{"formula": "Si(110) covered with adsorbed hydrogen", "case": "reaction GeH3SiH3(g) + H* → SiH3* + GeH4(g) (exchange with a surface group; the molecule's Si atom gives one of its own H atoms to the leaving group, and takes the surface's) at a surface Si atom, 1.25 nm² cell", "xc": "r2SCAN+rVV10", "remark": "not checked against measurements", "adsorption energy before reaction (negative if bound) [eV]": -0.24, "reaction energy (from the separated reactants to the separated products) [eV]": -0.05, "reaction energy (from the separated reactants to the adsorbed products, before desorption) [eV]": -0.20, "desorption energy of the gaseous product [eV]": 0.15}